DFT (LDA) predicts that a S_O center in rhombohedral Li8TaO6 (space group R-3) (16.7% S) has a D(E) averaged from about 0.4 eV below to about 0.4 eV above EF of 0.300 states/eV per atom.
optPBE-vdW predicts that a Hg_Ga center (5-fold site) in orthorhombic La2Pt4Ga3Si (space group C222) (1 in 9) has a D(E) averaged from about 0.4 eV below to about 0.4 eV above EF of 0.511 states/eV per atom.
rev-vdW-DF2 predicts that h-TiAl2 has a D(E) averaged from about 0.4 eV below to about 0.4 eV above EF of 0.483 states/eV per atom.
DFT-PBEsol predicts that a V_Mn (q = 0) center in tetragonal ZrMn2Pd9 (space group P4/mmm) (24-atom cell) has a D(E) averaged from about 0.4 eV below to about 0.4 eV above EF of 0.845 states/eV per atom, a spin polarization around the Fermi energy of 5.03 %, a total spin moment per cell of 12.11 μ_B and a largest atomic spin magnetic moment of 3.920 μ_B.
optPBE-vdW predicts that orthorhombic La2Lu4IrTe2 (space group Amm2) has a D(E) averaged from about 0.4 eV below to about 0.4 eV above EF of 0.901 states/eV per atom.
HSE12s predicts that a Ni_P (q = 0) center in trigonal ScNi2P2 (space group P-3m1) (30-atom cell) has a D(E) averaged from about 0.4 eV below to about 0.4 eV above EF of 0.514 states/eV per atom.
DFT-PBEsol predicts that Cl substituting for O (site 2 of 8) in MgNb3O8 (space group Cm) (6.25% Cl) has a D(E) averaged from about 0.4 eV below to about 0.4 eV above EF of 0.415 states/eV per atom.
r2SCAN+SOC predicts that a neutral Ag vacancy in Zr2AgIn (space group I4/mmm) (32-atom cell) has a D(E) averaged from about 0.4 eV below to about 0.4 eV above EF of 0.942 states/eV per atom.
DFT-HSE06 predicts that orthorhombic Ca2Pt3PdSi4 (space group C222) has a D(E) averaged from about 0.4 eV below to about 0.4 eV above EF of 0.328 states/eV per atom.
TM predicts that trigonal TaTi2Sn2Se10 (space group P3m1) has a D(E) averaged from about 0.4 eV below to about 0.4 eV above EF of 0.314 states/eV per atom.
DFT-PBEsol gives a H_i (q = 0) center in orthorhombic Nb6Mo5Mn (space group Immm) (24-atom cell) a D(E) averaged from about 0.4 eV below to about 0.4 eV above EF of 0.628 states/eV per atom.
r2SCAN-L gives Ti3Sn (space group Pm-3m) a D(E) averaged from about 0.4 eV below to about 0.4 eV above EF of 1.463 states/eV per atom.
DFT-PBEsol predicts that Li substituting for Mg in MgRuIrGe (space group F-43m) (1 in 8) has a D(E) averaged from about 0.4 eV below to about 0.4 eV above EF of 0.518 states/eV per atom.
HSE12 predicts that B substituting for Se (3-fold site) in LaRh6Se8 (space group R-3) (1 in 16) has a D(E) averaged from about 0.4 eV below to about 0.4 eV above EF of 0.303 states/eV per atom.
SCAN+rVV10 predicts that orthorhombic ordered Cu2Si0.5Ge0.5 (space group Imma) has a D(E) averaged from about 0.4 eV below to about 0.4 eV above EF of 0.316 states/eV per atom.
DFT-PBEsol predicts that orthorhombic La2PTe (space group Pmmn) has a D(E) averaged from about 0.4 eV below to about 0.4 eV above EF of 0.401 states/eV per atom, a modulus of rigidity (Hill average) of 36.44 GPa, a Young's modulus E in the Hill approximation of 92.88 GPa, a max. Γ phonon freq. (computed cell) of 260.1 1/cm, a polycrystalline Poisson's ratio ν (Hill average) of 0.274 and a vL (polycrystal) of 4.377 km s⁻¹.
DFT-r2SCAN predicts that a Zr_Sn (q = 0) center in hexagonal Zr5Sn3S (space group P63/mcm) (36-atom cell) has a D(E) averaged from about 0.4 eV below to about 0.4 eV above EF of 0.524 states/eV per atom.
DFT-PBEsol gives Ni substituting for Pt (site 1 of 4) in Pt7In3 (space group P-1) (1 in 21) a D(E) averaged from about 0.4 eV below to about 0.4 eV above EF of 0.567 states/eV per atom.
HSEsol gives Cu3Au-type Pt3In a D(E) averaged from about 0.4 eV below to about 0.4 eV above EF of 0.537 states/eV per atom.
WC gives TaRu2RhAl2 (space group P4mm) a D(E) averaged from about 0.4 eV below to about 0.4 eV above EF of 0.573 states/eV per atom.
DFT-HSE06 predicts that tetragonal ScRu2Ga2 (space group P4/mbm) has a D(E) averaged from about 0.4 eV below to about 0.4 eV above EF of 0.283 states/eV per atom.
rev-vdW-DF2 gives a Mo_W center in hexagonal TaWSe4 (space group P-6m2) (1 in 4) a D(E) averaged from about 0.4 eV below to about 0.4 eV above EF of 0.391 states/eV per atom.
DFT-r2SCAN predicts that a Ga_Zn center in tetragonal Mn3Pd4Zn (space group I4/mmm) (1 in 4) has a D(E) averaged from about 0.4 eV below to about 0.4 eV above EF of 0.306 states/eV per atom, a spin polarization around the Fermi energy of 2.70 %, a total spin moment per cell of 0.161 μ_B and a largest atomic spin magnetic moment of 4.239 μ_B.
DFT-HSE06 gives A15 Nb3Te a D(E) averaged from about 0.4 eV below to about 0.4 eV above EF of 0.399 states/eV per atom.